a mean-field microkinetic model on optB88-vdW//rev-vdW-DF2 (worse than guessing on published processes) predicts that three-step thermal ALD of Mo on the Mo(110) surface with sequential MoCl4, NH3 and H2 exposures (doses: 10 Pa for 2 s then 100 Pa for 10 s then 100 Pa for 10 s, with 5 s purges) (remark: this model missed its lab check; no growth of Mo, with solid MoN favoured; that may be false, as this functional puts deposition too far uphill) has a net Mo gain per ALD cycle at a substrate temperature of 100 °C of 0.00 atoms/nm², a net Mo gain per ALD cycle at a substrate temperature of 200 °C of 0.00 atoms/nm² and a net Mo gain per ALD cycle at a substrate temperature of 300 °C of 0.0093 atoms/nm².